Compound; Symmetry; System; Theory; Remark; Result
copper; Fm-3m; ordered alloy with lithium at a site fraction x = 1/16 on the copper sublattice, neutral Cu15Li cell of symmetry Im-3m; r2SCAN meta-GGA; good to about 1 Å³; volume change per Li atom (from the pure host) 0.5 Å³
a-InZnO (In:Zn = 1:2); -; "Zn atom (with a share of the trapped electrons; neighbours O at 1.94, 1.97 and 2.07 Å; nearest metal Zn at 2.51 Å; 1.54 Å from the defect) at an O vacancy (charge 0; the missing O was bonded to 2 In and 2 Zn; nearest metals Zn at 1.5 Å, Zn at 1.6 Å, In at 2.3 Å, In at 2.6 Å and Zn at 2.9 Å)"; r²SCAN ΔSCF; "not checked against measurements; a learned potential made the glass"; core-level Zn 2p binding-energy shift (relative to its element's mean in the defect-free film) 0.28 eV
nickel; Fm-3m; freestanding 1.84-nm-thick (110)-oriented thin film, 15 atomic layers, 300 K, current along [1-10], by projection on atomic spheres; DFT (PBEsol); -; "share of the ballistic conductance (layer 1 from the top) 7.0 %; share of the ballistic conductance (layer 2 from the top) 7.2 %; share of the ballistic conductance (layer 3 from the top) 5.5 %; share of the ballistic conductance (layer 4 from the top) 6.8 %; share of the ballistic conductance (layer 5 from the top) 6.6 %; share of the ballistic conductance (layer 6 from the top) 6.8 %"
γ-polytype InSe (R3m) where N occupies 3.12% of the Se sites, dopant density 5.3 × 10²⁰ cm⁻³; -; bulk layered crystal, periodic array of neutral dopants, site beside 3 In (in its layer's upper half, along z), at the undoped r2SCAN+rVV10 lattice, site symmetry 3m, no spin-orbit coupling; LAK on r²SCAN+rVV10 geometries; not checked against measurements; calculated band gap of the undoped host 1.152 eV
HfO2:(Sr,Mo) in the polar Pca2₁ phase, on 6.25% and 6.25% of cation sites respectively; -; stress-free, one quasi-random Hf28Sr2Mo2O64 cell, lowest unconstrained path found for polarization reversal in 32 formula units; DFT-LDA; "not checked against measurements; the saddle is unconfirmed"; switching barrier 19.1 meV per formula unit
CH3CH2I(ad) → CH3CHI(ad) + H(ad) on EtCp/Mo(110) (EtCp precoverage 2.3 × 10¹⁴ cm⁻²); -; 1.75 nm² cell; rev-vdW-DF2; "this method missed its lab check on clean surfaces' barriers; any barrier to entering the layer is left out; a reactant or product has no intact minimum; further bonds break past the saddle"; energy of the transition state relative to the gas-phase reactant 0.26 eV
InGaZnO4 with an amorphous structure; -; "H atom (neighbours Zn at 1.57 Å (which has 3 O), In at 2.25 Å (6 O); nearest O at 2.48 and 2.67 Å) at an O vacancy with one H 2.3 Å away (charge +1; as H on metal; the missing O was bonded to 1 In, 1 Ga and 2 Zn; the metals nearest to the vacant site are Ga at 2.0 Å, Zn at 2.2 Å, Zn at 2.4 Å, In at 3.0 Å and Ga at 3.1 Å)"; HSE06 on r²SCAN geometries; "such values missed their lab check, which had only other elements; a learned potential made the glass"; "quadrupole coupling C_Q of ²H 0.072 MHz; field-gradient asymmetry η 0.10"
otherwise clean pseudomorphic Si0.5Ge0.5(001)-2×1 on Si (−2.0% in-plane strain); -; "reaction BCl* → B* + Cl* (decomposition of an adsorbed fragment; the group's Cl moves to a surface Ge atom that is bonded to its site) bridging neighbouring atoms of two dimers in one row (Si and Si), 2.36 nm² cell"; HSE06-D3(BJ)//r²SCAN+rVV10; "not checked against measurements; one random arrangement of the alloy; the reference surface relaxed to a lower form"; reaction energy (to the product, at the best site found) 0.46 eV
Al7BN8; Cm; point defect Re_B, an ordered alloy; r²SCAN with HSE06 band edges; "spin-orbit coupling matters here, and is left out; less sure for a partly filled d or f shell; a charge may not be stable; an unsure finite-size correction; the host's gap may be too narrow"; "transition level above valence band (+4/+3) 0.17 eV; transition level below conduction band (+4/+3) 4.91 eV"
single Na adatom supported on a MoTe2 monolayer sheet; -; -; transition-state theory on PBEsol with r²SCAN+rVV10's prefactor; "the same calculation in r2SCAN+rVV10 missed its lab check on barriers; only a scale, as the barrier is under 3 kT"; "rate per path of hopping in the easiest direction (100 °C) 1.6e+11 s⁻¹; rate per path of hopping in the easiest direction (250 °C) 3.2e+11 s⁻¹; rate per path of hopping in the easiest direction (400 °C) 4.7e+11 s⁻¹"
a-InGaO (In:Ga = 1:2); -; "O atom (bonded to 3 Ga; to 4 Ga without the defect; 1.59 Å from the defect) at an O vacancy (charge 0; the missing O was bonded to 1 In and 2 Ga; nearest metals Ga at 1.7 Å, In at 1.8 Å, Ga at 2.4 Å, Ga at 3.4 Å and Ga at 3.4 Å)"; r2SCAN meta-GGA; "such values missed their lab check; a learned potential made the glass; it may ionize in a larger cell"; "quadrupole coupling C_Q of ¹⁷O 5.57 MHz; field-gradient asymmetry η 0.15"
m-HfO2 (-111) slab in vacuum (P21/c, 6 cation layers); -; bare, doped with 2 Nd for Hf and 1 O vacancy per 44 Å² cell, dopants in the second cation layer; r²SCAN+rVV10; "not checked against measurements; includes a move of the O vacancy to the surface"; "solution energy (taking up hexagonal Nd2O3 and giving off monoclinic HfO2) 0.520 eV per Nd; change on doping in the vacuum-level step (face near the dopants minus far face) -0.10 eV"
zinc-blende GaSb; F-43m; interstitial Fe; DD-RSH-CAM; "an unsure finite-size correction; a lower state may be missing; spin-orbit coupling matters here, and is left out; less sure for a partly filled d or f shell; this method missed its lab check"; "transition level above valence band (+2/+1) 0.36 eV; transition level below conduction band (+2/+1) 0.66 eV"
a-InZnO (In:Zn = 1:1); -; O atom (bonded to 3 In at 2.11 to 2.13 Å), defect-free, quenched sample 5; r2SCAN meta-GGA; "such values missed their lab check; a learned potential made the glass"; "quadrupole coupling C_Q of ¹⁷O 3.57 MHz; field-gradient asymmetry η 0.27"
wurtzite zinc oxide; P6_3mc; N_O–Na_Zn, charge -1, spin 1/2, about C3v symmetry; HSE06 hybrid DFT; -; "net spin on all the N atoms 0.85 electrons; net spin on all the Na atoms 0.04 electrons; net spin on all the O atoms 0.08 electrons; net spin on all the Zn atoms 0.04 electrons"
bare Si(001) slab with the (2×1) reconstruction; -; band of the bend of SiH bonded to three Si (2 modes per cell) at the reacting site after the step GeH3CH3(g) → GeH2CH3* + H* (at the two atoms of one dimer (bare Si and bare Si)), 2.4 nm² cell; rev-vdW-DF2; "not checked against measurements; the product may have lower forms"; infrared intensity (per cell, field normal to the surface) 0.5 km/mol
α-cristobalite SiO2(101) with 4.9 single silanols per nm²; -; "reaction O-AlMe2* + H2 → O-AlHMe* + CH4 (co-reactant's ligand exchange; following O-H* + AlMe3 → O-AlMe2* + CH4; the grafted Al is bonded to one O and one OH of the surface), 1.63 nm² cell"; r²SCAN+rVV10; "this method missed its lab check on barriers; includes a rearrangement after desorption"; overall barrier (largest rise from any state to a later one, desorption included) 1.65 eV
transition state for gas-phase ligand exchange between Sn(CH3)4 and AlCl3 to give Sn(CH3)3Cl and Al(CH3)Cl2; -; singlet path; ωB97X-D3(BJ); -; "Sn-C distance (breaking bond) 2.68 Å; Sn-C Mayer bond order (breaking bond) 0.32; Al-Cl distance (breaking bond) 2.18 Å; Al-Cl Mayer bond order (breaking bond) 0.88; Sn-Cl distance (forming bond) 2.88 Å; Sn-Cl Mayer bond order (forming bond) 0.29"
CuInP2S6-type AgLaP2S6 monolayer; -; lowest form kept from a search in a 2×1 cell, on the polar form's lattice, space group P1; r²SCAN+rVV10; "not checked against measurements; only roughly relaxed, and may have returned to the polar or another known form"; "energy relative to the polar form -94 meV per 10-atom cell; magnitude of the electrostatic potential step across it 0.12 V; thickness between its outer atomic planes 4.03 Å"
ScF3(100) (5-fold-coordinated site); -; ligand transfer F* + Si(CH3)3(NMe2) → NMe2* + SiF(CH3)3, which hands NMe2 to a top Sc atom (originally bonded to 5 F), 1.62 nm² cell; ωB97M-V//r²SCAN+rVV10; "not checked against measurements; the product has a lower form"; "reaction energy (from the separated reactants to the separated products) 0.87 eV; desorption energy of the gaseous product 1.31 eV"
uncoated rutile-phase TiO2(110); -; ordered monolayer of the thiol C7H8S (R-SH → RS* + H*, R = benzyl, H* on a surface anion), 5.23 molecules per nm², 2 per cell; optB88-vdW on rev-vdW-DF2 geometries; "this kind of calculation missed its lab check; sensitive to the slab's thickness; such changes were mostly too negative; not every molecule is bonded to the surface; protons moved, so the layer isn't quite the equation's product"; change in work function on coating (the step in the vacuum level, with no band bending) -1.59 eV
interstitial O at the 180° domain wall on (100) in polar orthorhombic (Pca21) HfO2; -; with the tetragonal pattern reversed and the polar layers in register, charge -2, defect at (0, 0, 0.5) of the non-polar parent's cell, one defect per 51 Å² of wall, wall moving with oxygen crossing the cation plane; PBEsol on r²SCAN+rVV10 geometries; not checked against measurements; barrier for the same area of wall without the defect 0.103 eV
sapphire (alumina); -; F_O–Hf_Al, charge +1, spin 1/2, about C1 symmetry, nucleus: O with 3 Al at 1.81 to 1.96 Å and 1 Hf at 2.12 Å, 2.12 Å from the atom with the most spin; HSE06 hybrid DFT; -; net p spin on the atom (in its PAW sphere) 0.024 electrons
Ru(0001)/H/Ru(0001) sandwich (hcp Ru, 3.5 H atoms per nm²); -; listed from the bottom up, close-packed rows parallel; PBEsol + Landauer transport; "the same calculation in r2SCAN missed its lab check on sharp joins of pure metals; an idealized interface"; "specific resistance 0.0363 fΩ m²; mean electron reflection probability 5.74 %; Landauer conductance per area 1.580 ×10¹⁵ S/m²"
monoclinic gallium oxide; -; Al_Ga–Be_Ga, charge -1, on the Ga site with 6 O at 1.94 to 2.07 Å and the Ga site with 4 O at 1.84 to 1.87 Å; r2SCAN meta-GGA; such values missed their lab check; "initial-state O 1s binding-energy shift from the perfect crystal (one atom 0.9 Å from the defect's centre) -1.16 eV; initial-state O 1s binding-energy shift from the perfect crystal (one atom 2.1 Å from the defect's centre) -1.00 eV; initial-state O 1s binding-energy shift from the perfect crystal (one atom 2.2 Å from the defect's centre) -0.46 eV; initial-state O 1s binding-energy shift from the perfect crystal (one atom 2.3 Å from the defect's centre) -0.44 eV; initial-state O 1s binding-energy shift from the perfect crystal (mean over 2 atoms 2.8 Å from the defect's centre) -0.49 eV; initial-state O 1s binding-energy shift from the perfect crystal (one atom 2.9 Å from the defect's centre) -0.96 eV"
TiN(111), with a full layer of NH in the places of the next N; -; "surface N atom (bonded to 3 Ti, and to Ti of the adsorbate; level with the adsorbate-free surface's top heavy atom) beside the adsorbed product of the step N-Ti(NEtMe)3* + NH3 → N-Ti(NH2)(NEtMe)2* + HNEtMe (earlier: Ti(NEtMe)4 binds at N-H and loses NEtMe as HNEtMe), coverage 1.08 per nm²"; r²SCAN+rVV10; "an idealized termination; the product may have lower forms"; "shortest bond length N-Ti 1.98 Å; longest bond length N-Ti 2.01 Å; bond length N-Ti (to the adsorbate) 2.08 Å"
N at the coincidence interface of Ir(111) with N-terminated WC-type TaN(0001); -; one solute atom per 1.02 nm², matched at 16:13 surface cells, rotated by 13.9°, TaN strained by 2.7% and 2.7%; r2SCAN meta-GGA; "this method missed its lab check; an idealized interface, with no sites tried inside the TaN; the fracture surfaces are metastable"; Rice-Wang change in the work of separation per solute atom (negative if embrittling) (solute on the TaN fracture surface) -0.19 eV
CoSi2; Fm-3m; randomly placed Ar atoms on Co sites, 2.9 per 100 lattice sites, or 9% of the Co sites; DFT (PBEsol); many defects may have changed form on relaxing; "density 4.78 g/cm³; volume change from the perfect crystal with as many sites (uncertain by 0.5 points or more) 5.0 %"
Ru(EtCp)2 adsorbed on bare β-Si3N4(0001); -; coverage 0.67 per nm², intact; RPBE-D3//r²SCAN+rVV10; "not checked against measurements; partly dissociated, with a bond stretched by over 18%; the surface is metastable, as it has a lower form"; adsorption energy (negative if bound) -3.26 eV
amorphous CaMgSi2O6; -; reaction Si-O + NH3 → Si-NH2 + H-O of one molecule with one Si-O bond, at one 1.68 Å bond picked as typical, with the attacked Si bonded to 4 O, and the leaving O to 2 Si and 1 Mg at angles of 96° and 126° to the bond; r²SCAN on r²SCAN+rVV10 geometries; "barely checked against measurements; a learned potential made the glass; other bonds change too; probably about 0.2 eV too low, to judge by coupled cluster on molecules; the search is unsure in glasses with a metal; includes the molecule's move from another atom, where it may react more easily"; activation barrier (from the molecule's lowest state beside the bond) 0.98 eV
the reactant complex of the gas-phase abstraction Ti(CH3)2Cp2 + OH → Ti(CH2)(CH3)Cp2 + H2O; -; doublet; ωB97X-D3(BJ); -; "C-H distance (bond that the reaction breaks) 1.10 Å; C-H Mayer bond order (bond that the reaction breaks) 0.92; O-H distance (bond that the reaction forms) 3.06 Å; O-H Mayer bond order (bond that the reaction forms) 0.00"
H-covered Rh(100) at a coverage of 13.9 H atoms/nm², starting from the clean surface; -; 1.15 nm² cell; r²SCAN+rVV10; "its electronic state is in doubt; r2SCAN+rVV10's magnetism here may be an artefact"; number of broken back bonds in the cell 0